First-principles data

La$_4$Se$_3$SO$_4$ in No. 8 / vdW-DF2 (remark: doubtful: it includes the strain energy of another functional's geometry) / energy of mixing from LaSO and LaSeO in the Cmce structure 4.319 meV/atom